First-principles data

[GGA-PBE] LiBC5 (010) surface [Amm2, no. 38], 3.8 Å thick layer: avg. NN distance r_NN = 1.457 Å, film thickness measured between the outermost atomic centers = 2.556 Å, shortest interatomic distance = 1.253 Å
[GGA-PBE] perovskite barium zirconium sulfide (001) surface, 10.6 Å thick layer: avg. NN distance r_NN = 2.612 Å, film thickness measured between the outermost atomic centers = 9.797 Å, shortest interatomic distance = 2.350 Å
[GGA-PBE] TaVP2 (010) surface [Imm2, no. 44], 8.2 Å thick layer: avg. NN distance r_NN = 2.411 Å, film thickness measured between the outermost atomic centers = 6.684 Å, shortest interatomic distance = 2.365 Å
[GGA-PBEsol] AuSe (gold monoselenide) [C2/m, no. 12], (010) slab, 3.7 Å thick layer: avg. NN distance r_NN = 2.424 Å, film thickness measured between the outermost atomic centers = 3.026 Å, shortest interatomic distance = 2.413 Å
[GGA-PBE] MnNiSeTe (11-20) surface [P3m1, no. 156], 7.8 Å thick layer (remark: doubtful): avg. NN distance r_NN = 2.436 Å, film thickness measured between the outermost atomic centers = 7.609 Å, shortest interatomic distance = 2.355 Å
[GGA-PBEsol] BaSrZr2O6 (100) surface [I-42m, no. 121], 5.8 Å thick layer: avg. NN distance r_NN = 2.101 Å, film thickness measured between the outermost atomic centers = 4.719 Å, shortest interatomic distance = 1.916 Å
[GGA-PBEsol] In4O3Te3 (010) surface [Cm, no. 8], 8.3 Å thick layer: avg. NN distance r_NN = 2.309 Å, film thickness measured between the outermost atomic centers = 8.432 Å, shortest interatomic distance = 2.038 Å
[PBE+D3(BJ)] Bi2OS2 [P4/nmm, no. 129], two-dimensional (2D) nanosheet, 1-layer-thick film: avg. NN distance r_NN = 2.501 Å, thickness between the outermost atoms = 11.04 Å, lattice parameter a = 3.937 Å
[GGA-PBE] NiAl3 [R-3m], (11-20) surface, 7.2 Å film: avg. NN distance r_NN = 2.495 Å, film thickness measured between the outermost atomic centers = 5.696 Å, shortest interatomic distance = 2.339 Å
[GGA-PBEsol] K2Na3Cl5 (100) surface [I4/mmm, no. 139], 4.2 Å thick layer: avg. NN distance r_NN = 2.740 Å, film thickness measured between the outermost atomic centers = 2.483 Å, shortest interatomic distance = 2.640 Å
[LDA] BaCuP (11-20) surface [P63/mmc, no. 194], 4.1 Å thick layer: avg. NN distance r_NN = 2.466 Å, film thickness measured between the outermost atomic centers = 2.371 Å, shortest interatomic distance = 2.151 Å
[GGA-PBE] Sr4Bi2O [I4/mmm], (100) surface, 10.1 Å film: avg. NN distance r_NN = 2.888 Å, film thickness measured between the outermost atomic centers = 8.099 Å, shortest interatomic distance = 2.489 Å
[GGA-PBEsol] pyrite-type ruthenium(IV) oxide (001) surface, 9.6 Å thick layer: avg. NN distance r_NN = 1.916 Å, film thickness measured between the outermost atomic centers = 8.536 Å, shortest interatomic distance = 1.836 Å
[GGA-PBE] Sn2SSe (100) surface [Pmn21, no. 31], 4.1 Å thick layer: avg. NN distance r_NN = 2.656 Å, film thickness measured between the outermost atomic centers = 3.251 Å, shortest interatomic distance = 2.607 Å
[LDA] MgO (magnesium oxide), (110) slab, approximately 8 Å thick, with Cu on the outermost Mg sites: avg. NN distance r_NN = 1.866 Å, thickness between the outermost atoms = 6.217 Å, shortest interatomic distance between a substituted site and the remainder of the film = 1.772 Å
[GGA-PBEsol] KLaC2O6 [Cm], (010) surface, 7.8 Å film: avg. NN distance r_NN = 1.536 Å, film thickness measured between the outermost atomic centers = 7.462 Å, shortest interatomic distance = 1.241 Å
[GGA-PBEsol] HfSi2 (hafnium disilicide), (001) slab, approximately 9 Å thick, with Ta on the outermost Hf sites: avg. NN distance r_NN = 2.512 Å, thickness between the outermost atoms = 7.593 Å, shortest interatomic distance between a substituted site and the remainder of the film = 2.532 Å
[r²SCAN] Au2O3 (auric oxide) [Fdd2, no. 43], (010) slab, 12.8 Å thick layer: avg. NN distance r_NN = 1.978 Å, film thickness measured between the outermost atomic centers = 11.67 Å, shortest interatomic distance = 1.948 Å
[GGA-PBEsol] InGa2Al3N6 (010) surface [Cm, no. 8], 9.6 Å thick layer: avg. NN distance r_NN = 1.879 Å, film thickness measured between the outermost atomic centers = 8.442 Å, shortest interatomic distance = 1.787 Å
[rev-vdW-DF2] CrTaTe4 [Pmn21], sheet, 1 layer: avg. NN distance r_NN = 2.711 Å, thickness between the outermost atoms = 3.673 Å, lattice parameter a = 3.688 Å, lattice constant b = 6.414 Å
[r²SCAN] LaPt2Si2 (110) surface [P4/nmm, no. 129], 8.5 Å thick layer: avg. NN distance r_NN = 2.563 Å, film thickness measured between the outermost atomic centers = 6.599 Å, shortest interatomic distance = 2.407 Å
[GGA-PBEsol] HgS (mercury sulfide) [P63mc, no. 186], (10-10) slab, 7.2 Å thick layer: avg. NN distance r_NN = 2.395 Å, film thickness measured between the outermost atomic centers = 7.437 Å, shortest interatomic distance = 2.317 Å
[GGA-PBE] PtPdGeSi (100) surface [Pmn21, no. 31], 5.4 Å thick layer: avg. NN distance r_NN = 2.433 Å, film thickness measured between the outermost atomic centers = 3.678 Å, shortest interatomic distance = 2.385 Å
[GGA-PBE] MgZnSe2 (11-20) surface [P3m1, no. 156], 4.1 Å thick layer: avg. NN distance r_NN = 2.434 Å, film thickness measured between the outermost atomic centers = 2.553 Å, shortest interatomic distance = 2.406 Å
[r²SCAN] B20 iron monosilicide (001) surface, 11.1 Å thick layer (remark: doubtful): avg. NN distance r_NN = 2.270 Å, film thickness measured between the outermost atomic centers = 9.584 Å, shortest interatomic distance = 2.251 Å
[GGA-PBE] bcc molybdenum (110) surface, 8.9 Å thick layer: avg. NN distance r_NN = 2.659 Å, film thickness measured between the outermost atomic centers = 6.531 Å, shortest interatomic distance = 2.659 Å
[GGA-PBE] CaFe2PAs [I4mm], (100) surface, 3.9 Å film (remark: doubtful): avg. NN distance r_NN = 2.289 Å, film thickness measured between the outermost atomic centers = 3.630 Å, shortest interatomic distance = 2.156 Å
[GGA-PBEsol] GaAl4As5 (100) surface [Imm2, no. 44], 6.0 Å thick layer: avg. NN distance r_NN = 2.446 Å, film thickness measured between the outermost atomic centers = 4.502 Å, shortest interatomic distance = 2.429 Å
[GGA-PBEsol] CdHgS2 [R3m], (11-20) surface, 8.3 Å film: avg. NN distance r_NN = 2.472 Å, film thickness measured between the outermost atomic centers = 6.675 Å, shortest interatomic distance = 2.461 Å
[GGA-PBE] HfZrTiN3 [Imm2], (010) surface, 9.0 Å film: avg. NN distance r_NN = 2.145 Å, film thickness measured between the outermost atomic centers = 6.848 Å, shortest interatomic distance = 2.056 Å
[GGA-PBE] B2 AuZn [Pm-3m], (110) surface, 13.5 Å film: avg. NN distance r_NN = 2.748 Å, film thickness measured between the outermost atomic centers = 11.45 Å, shortest interatomic distance = 2.723 Å
[GGA-PBEsol] WGeSi, (001) slab, film thickness ca. 12 Å, Miller indices {110} in the underlying tetragonal lattice, Hf substitution at the outermost Ge positions: avg. NN distance r_NN = 2.574 Å, thickness between the outermost atoms = 10.59 Å, shortest interatomic distance between a substituted site and the remainder of the film = 2.736 Å